| crystal | symmetry | method | result |
|---|---|---|---|
| Ga4 Na1 | I4/mmm, tetragonal | r2SCAN | phonon-limited resistivity at 300 K along the best direction in r2SCAN 10.38 μΩ cm; ratio of the highest to the lowest resistivity by direction in r2SCAN 4.77; phonon-limited resistivity at 77 K by Ziman's formula in r2SCAN 2.68 μΩ cm; rise of the phonon-limited resistivity with temperature at 300 K in r2SCAN 0.35 % per K; Drude lifetime of the electrons at 300 K in r2SCAN 11.0 fs; plasma energy in r2SCAN 5.61 eV |
| Sc2AsSe | P63/mmc | r2SCAN | phonon-limited resistivity at 300 K along the best direction in r2SCAN 20.15 μΩ cm; ratio of the highest to the lowest resistivity by direction in r2SCAN 3.8; phonon-limited resistivity at 77 K by Ziman's formula in r2SCAN 3.00 μΩ cm; rise of the phonon-limited resistivity with temperature at 300 K in r2SCAN 0.38 % per K; Drude lifetime of the electrons at 300 K in r2SCAN 14.0 fs; plasma energy in r2SCAN 3.61 eV |
| Al3 Hf4 | P6/mmm, hexagonal | r2SCAN | phonon-limited resistivity at 300 K along the best direction in r2SCAN 12.88 μΩ cm; ratio of the highest to the lowest resistivity by direction in r2SCAN 2.41; phonon-limited resistivity at 77 K by Ziman's formula 3.42 μΩ cm; rise of the phonon-limited resistivity with temperature at 300 K in r2SCAN 0.363 % per K; Drude lifetime of the electrons at 300 K in r2SCAN 18.9 fs; plasma energy in r2SCAN 3.50 eV |
| TaTc | Pm-3m | r2SCAN | phonon-limited resistivity at 300 K along the best direction in r2SCAN 3.76 μΩ cm; ratio of the highest to the lowest resistivity by direction in r2SCAN 1; phonon-limited resistivity at 77 K by Ziman's formula in r2SCAN 0.46 μΩ cm; rise of the phonon-limited resistivity with temperature at 300 K in r2SCAN 0.38 % per K; Drude lifetime of the electrons at 300 K in r2SCAN 44.8 fs; plasma energy in r2SCAN 5.39 eV |